DFT results

AgCuTeO in P4/nmm | PBEsol (remark: without LO-TO splitting) | top zone-centre optical mode: 580 1/cm
Ag2MnSnS4 in I-42m | r2SCAN | N(E) within ~0.4 eV of EF: 0.023 states/eV per atom | electron spin polarization in an energy window around EF: 70.84 % | largest atomic spin magnetic moment: 4.348 μ_B